Simulation summary

3R beta-CuCNS (space group R3m), Se atom occupying a S lattice site, 1 in 8 / mBEEF (remark: doubtful: it includes the strain energy of another functional's geometry) / substitution energy 0.51 eV
KAgReBr$_3$Cl$_3$ (space group P1) / PBEsol / magnetic moment per atom 0.33 μ_B/atom
Sr5CaSSe3Te2 (space group Cm) / SevenNet-0 (machine-learned potential) / transverse sound velocity v$_t$ of the polycrystalline aggregate 2.134 km/s / Debye temperature (elastic) 222.2 K
TiPt$_4$, slab cut parallel to the (001) plane, about 14 Å thick (on the ordered crystal's own axes), with Au for the outermost Pt / HSE06 / DOS near E$_F$ (about ±0.2 eV) 0.579 states/eV per atom
(100)-oriented YFe$_4$Ge$_2$ surface (space group P4$_2$/mnm), 3.6 Å film / HSE06 (remark: doubtful: it includes the strain energy of another functional's geometry) / surface energy per unit area 1.62 J m-2
Pd$_3$Se$_2$ (space group Cmcm), Br atom occupying a Se lattice site (8-fold site), 1 in 12 / TM / DOS near E$_F$ (about ±0.4 eV) 0.600 states/eV per atom
Hf$_2$IrSi$_2$ (space group C2/m), Zn atom occupying a Si lattice site, 1 in 12 / r2SCAN / substitution energy 0.98 eV
CaAuAs (space group P31m), Ge atom occupying an As lattice site (next to 3 Au and 6 Ca), 1 in 9 / r2SCAN / substitution energy 0.90 eV
(11-20)-oriented Co$_2$PdNi surface (space group P-6m2), 7.7 Å film / HSE06 (remark: doubtful: it includes the strain energy of another functional's geometry) / surface energy per unit area 0.82 J m-2
NbBr$_2$I$_2$ (space group Immm) / r2SCAN+D3(BJ) / lattice parameter a 7.620 angstrom / b-axis lattice constant 8.576 angstrom / cell parameter along the c axis 10.05 angstrom
VW2Cr3 (space group P4/mmm), (110) surface, 8.4 Å film / TASK / calculated E$_g$ 0.00 eV
NbO (space group Pm-3m), C substituting for O, 1 in 12 / HSE06 / substitution energy 4.02 eV